Simulation summary

A neutral Sr vacancy in Sr2FeNbO6 in P21/c (40-atom cell, from the pure elements) was studied in DFT-PBEsol (remark: not the ground state), where its energy of formation equals 6.39 eV.
The (001) surface of LuSn2 in Cmcm (4.3 Å film) was studied in DFT-r2SCAN, where its work function φ equals 3.73 eV.